Rh (Fm-3m, #225), B on an interstitial site at the 90° (edge) 1/2⟨110⟩ dislocation, b = 1/2⟨110⟩, ξ ∥ ⟨112⟩, (111) glide plane, defect repeated periodically every 9.3 Å along the line by DFT (PBEsol) → distance from B to its nearest atom (in the bulk) 2.02 Å, Löwdin charge of B (in the bulk) -0.70 e
Ge (Fd-3m, #227), substitutional B on the Ge site at the 90° Shockley partial dislocation, Burgers vector 1/6⟨112⟩, line along ⟨110⟩, glide plane (111), core structure: glide set, with the double-period reconstruction, one defect per 16.1 Å of line by DFT (r2SCAN) → distance from B to its nearest atom (in the bulk, charge -1) 2.15 Å, Löwdin charge of B (in the bulk, charge -1) -0.58 e
C (Fd-3m, #227), B dopant on the C lattice site at the positive (interstitial) Frank partial, Burgers vector 1/3⟨111⟩, line along ⟨110⟩, fault plane (111), core structure: 5/7 ring, with every atom fourfold, one defect per 10.1 Å of line by DFT (r2SCAN) → distance from B to its nearest atom (at the core, charge -1) 1.58 Å, Löwdin charge of B (at the core, charge -1) 0.00 e, distance of its best site from the core's centre (charge -1) 2.2 Å, excess Voronoi volume of its best site in the clean core (charge -1) 18.4 %